DFT results

crystal  symmetry  system  method  D(E) averaged from about 0.2 eV below to about 0.2 eV above EF [states/eV per atom]
MgScCu2  #225  (110) face, film thickness 8.9 Å  hybrid DFT (HSE06)  0.572
TaWSe4  #51  two-dimensional structure, 2L  DFT (LDA)  0.521
Ca3InO  #194  (11-20) face, film thickness 10.2 Å  HISS  0.466
NbO (niobium(II) oxide)  #221  -  optB88-vdW  0.384